## Mg₂Cd₃SeTe₄ (space group R3m), (101̄0) biaxial strain, ε = +0.8%
PBEsol results
lowest ω_opt(Γ) (< 0 if imaginary): 21.03 cm-1

## HgAlSeI (space group P3m1), on the lattice of HgAlTeI
PBEsol results
remark: doubtful: it relaxed to a cell whose proportions differ from the given one's by over 8%
calculated lowest direct band-gap energy E_dir: 0.603 eV

## AlB2-type molybdenum diboride
optB88-vdW results
near-Fermi-level density of states (DOS, window half-width ≈ 0.2 eV): 0.517 states/eV per atom
Fermi velocity averaged over the Fermi surface: 6.111 10⁵ m/s

## BaZnO2 (space group Cmcm)
PBE0-1/3 results
calculated E_gap: 5.34 eV

## In₃Ga₅Se₅S₃ (space group P3m1), P = 1 GPa
HSE06+D3(BJ) results
remark: without LO-TO splitting
highest-frequency Γ mode without LO–TO splitting: 336 cm-1

## TaRuNiCu (space group Pmmm), (001) biaxial strain, ε = -0.8%
PBEsol results
near-Fermi-level density of states (DOS, window half-width ≈ 0.2 eV): 0.207 states/eV per atom
Fermi velocity averaged over the Fermi surface: 3.951 10⁵ m/s
E_strained − E_unstrained: 2.279 meV atom⁻¹
half-trace of the in-plane stress tensor (compression negative): -3.582 GPa

## ordered ZnS₀.₈Te₀.₂ (space group I4̄m2)
PET-OMAD-S (machine-learned potential) results
formation energy per atom: -0.71 eV atom⁻¹

## ScIn2AlN4 (space group R3m), -1% biaxial strain in the (0001) plane
PBEsol results
calculated E_gap: 1.46 eV

## GeBi₂Te₄ (space group R3̄m), +0.75% axial strain in the [11̄00] direction
r2SCAN+rVV10 results
unit cell dimension a: 4.355 angstrom
c lattice constant: 41.85 angstrom
mass per unit volume: 7.285 g cm⁻³
mean nearest-neighbor separation: 3.028 angstrom
shortest Te–neighbor distance in the first coordination shell: 2.999 angstrom
longest Te–neighbour distance in the first coordination sphere: 3.263 angstrom
measured: unstrained GeBi2Te4 (hexagonal, R-3m): density 7.54 g/cm³; unstrained GeBi2Te4 (trigonal, R-3m): a = 4.322 Å

## chalcopyrite magnesium germanium phosphide
PBEsol results
lowest ω_opt(Γ) (< 0 if imaginary): 98.66 cm-1

## HfZr₂S₂Se₄ (space group P3m1)
PET-OMAD-S+D3(BJ) (machine-learned potential) results
lowest ω_opt(Γ) (< 0 if imaginary): 30.67 cm-1

## In₂B₂AsSb₃ (space group P4̄m2)
r2SCAN results
formation energy per atom: 0.20 eV atom⁻¹